With r2SCAN, we obtain for Ca2CuSn3 [Pmm2] a minimum Cu–Sn interatomic distance of 2.47 Å, a dNN(Sn–Sn) of 2.79 Å, a minimum Ca–Cu interatomic distance of 3.27 Å and a minimum Ca–Sn interatomic distance of 3.29 Å.